DFT results

Calculations on the formation of Ta(N(CH₃)₂)4(SiHCl₂) and HN(CH₃)₂ from Ta(N(CH₃)₂)5 and SiH₂Cl₂ in the gas phase with ωB97X-D3(BJ) yield a length of the reacting Ta–N bond in the first reactant of 2.02 Å, a Ta–N Mayer bond order in the first reactant (reacting bond) of 1.10, a q_Hirshfeld(Ta) in the first reactant of 0.73 e, a separation between the H and Si atoms of the second reactant's reacting bond of 1.47 Å and a Mayer bond order of the reacting H-Si bond in the second reactant of 0.94.
Calculations on an O₂Si≡Si• centre near the SiO₂/Si(110) interface (1.4 Å into the amorphous SiO2 from interface 1, total charge 0, reaction: Si-H + NH3 → Si-NH2 + H2) with HISS (remark: one path at one site in one model; an end point may not be fully relaxed; the path dips below its start; not checked against measurements) yield a ΔE_rxn of -1.21 eV.
With HSE06, we obtain for substitutional Si on the C site near the SiO₂/4H-SiC(11̄00) interface (at a depth of 0.2 Å in amorphous SiO₂ from interface 2, with 1 O and 3 Si nearest neighbors) (remark: one site in one model; its depth differs with its charge) a total spin magnetic moment (q = +1) of 1 μB, a length of the shortest bond formed by the Si atom, with C, charge state +1 of 1.843 Å, a q_IAO(Si), charge state +1 of 0.85 e and a Hirshfeld spin on the main spin-bearing atom, Si, q = +1 of 0.22 μB.
Calculations on Ga-substituted Pbca ZrO₂ (antipolar orthorhombic), Ga/(all cations) = 6.25%, compensating O vacancy site fraction = 1.56% (on a (111) polar-phase template at +1% epitaxial strain, in its own energetically favored orientation, one Zr₃₀Ga₂O₆₃ quasirandom configuration) with r2SCAN (remark: not checked against measurements) yield an energy relative to the polar orthorhombic Pca2_1 film of 11.6 meV per formula unit.